{"compound": "24R-silicon carbide", "space_group": "R3m", "system": "-1.5% equibiaxial strain in (0001)", "method": "Tersoff (force field)", "energy relative to the unstrained cell [meV/atom]": 8.893, "mean in-plane stress, positive in tension [GPa]": -9.417}